Calculated properties

Task: estimate the r²SCAN+rVV10 result for a surface W atom (bonded to 10 W, and to Cl of the adsorbate; 0.1 Å above the adsorbate-free surface's top heavy atom) beside intact adsorbed HCl on bare W(110) (coverage 0.88 per nm²) (remark: at best metastable, as a reacted form is lower).
Answer: shortest bond length W-W 2.74 Å, longest bond length W-W 3.18 Å and bond length W-Cl (to the adsorbate) 2.67 Å